Simulation summary

LDA predicts that Be/O co-substituted wurtzite GaN (4.17% of cation sites Be, 4.17% of anion sites O) (σ = 0, monodomain, single SQS configuration, Ga46Be2N46O2) (remark: not checked against measurements) has a piezoelectric stress coefficient e33 of 0.85 C/m², a piezoelectric stress coefficient e31 of -0.36 C/m², a piezoelectric stress coefficient e15 of -0.23 C/m² and a piezoelectric stress constant e31,f of a clamped thin film of -0.56 C/m².
r2SCAN+rVV10 gives polar orthorhombic (Pca21) ZrO2 with Mn on 9.38% of the cation sites and compensating vacancies on 4.69% of the O sites (stress-free, one quasi-random Zr29Mn3O61 cell, single domain, axis 1 the long one and 3 along the polarization as counted from fluorite) (remark: not checked against measurements; a more distorted form of the stress-free polar phase is lower) a piezoelectric stress coefficient e33 of -0.62 C/m², a piezoelectric stress coefficient e31 of -0.06 C/m², a piezoelectric stress coefficient e32 of -1.05 C/m², a piezoelectric stress coefficient e15 of 0.21 C/m² and a piezoelectric stress coefficient e24 of 0.85 C/m².
r2SCAN+rVV10 predicts that polar orthorhombic ZrO2 (space group Pca2_1) with 12.5% of the cations replaced by La and 6.25% of the anions replaced by F (0 GPa, Zr28La4O60F4 quasirandom supercell, single configuration, single domain, 1-axis on the long axis, 3-axis on the polarization vector as defined from cubic fluorite) (remark: not checked against measurements) has a piezoelectric stress coefficient e33 of -1.38 C/m², a piezoelectric stress coefficient e31 of -1.55 C/m², a piezoelectric stress coefficient e32 of -1.39 C/m², a piezoelectric stress coefficient e15 of -0.21 C/m² and a piezoelectric stress coefficient e24 of 0.61 C/m².
PBEsol predicts that Sr-doped ferroelectric HfO2 (Pca21, 6.25% cation substitution, 3.12% of O sites vacant for charge compensation) with dopants filling adjacent (001) cation planes one after another (0 GPa, relaxed Hf30Sr2O62 supercell, single domain, 1-axis on the long axis, 3-axis on the polarization vector as defined from cubic fluorite) (remark: not checked against measurements) has a piezoelectric stress coefficient e33 of -1.20 C/m², a piezoelectric stress coefficient e31 of -1.13 C/m², a piezoelectric stress coefficient e32 of -1.99 C/m², a piezoelectric stress coefficient e15 of -0.14 C/m² and a piezoelectric stress coefficient e24 of 0.57 C/m².
LDA predicts that Zn-Si co-doped wurtzite AlN with 8.33% Zn and 8.33% Si on the cation sites ((0001) film, +1% biaxial strain, one Al40Zn4Si4N48 SQS, single-domain) (remark: not checked against measurements) has a piezoelectric stress coefficient e33 of 1.75 C/m², a piezoelectric stress coefficient e31 of -0.58 C/m², a piezoelectric stress coefficient e15 of -0.29 C/m² and a piezoelectric stress constant e31,f of a clamped thin film of -1.15 C/m².
PBEsol gives charge-compensated Gd/Ge co-doped polar orthorhombic HfO2 (Pca2_1) with Gd on 12.5% and Ge on 6.25% of cation sites and vacancies on 3.12% of O sites (0 GPa, Hf26Gd4Ge2O62 quasirandom supercell, single configuration, single domain, 1-axis on the long axis, 3-axis on the polarization vector as defined from cubic fluorite) (remark: not checked against measurements) a piezoelectric stress coefficient e33 of -0.67 C/m², a piezoelectric stress coefficient e31 of -0.14 C/m², a piezoelectric stress coefficient e32 of -0.75 C/m², a piezoelectric stress coefficient e15 of 0.35 C/m² and a piezoelectric stress coefficient e24 of 0.99 C/m².
PBEsol gives wurtzite Al0.75Sc0.25N with 16.7% La on the cation sublattice ((0001) film, +3% biaxial strain, one Al28Sc12La8N48 SQS, single-domain) (remark: not checked against measurements) a piezoelectric stress coefficient e33 of 2.97 C/m², a piezoelectric stress coefficient e31 of -0.58 C/m², a piezoelectric stress coefficient e15 of -0.37 C/m² and a piezoelectric stress constant e31,f of a clamped thin film of -2.80 C/m².
LDA gives polar o-HfO2 with 6.25% of the cations replaced by La and 1.56% of the O sites left vacant as compensation (0 GPa, Hf30La2O63 quasirandom supercell, single configuration, single domain, 1-axis on the long axis, 3-axis on the polarization vector as defined from cubic fluorite) (remark: not checked against measurements) a piezoelectric stress coefficient e33 of -1.54 C/m², a piezoelectric stress coefficient e31 of -1.27 C/m², a piezoelectric stress coefficient e32 of -1.41 C/m², a piezoelectric stress coefficient e15 of -0.19 C/m² and a piezoelectric stress coefficient e24 of 0.65 C/m².